{"compound": "cubic VRh3", "space_group": "Pm-3m", "method": "r2SCAN", "V 3d partial density of states at the Fermi level per eV per V atom": 0.53, "Rh 4d partial density of states at the Fermi level per eV per Rh atom": 0.46}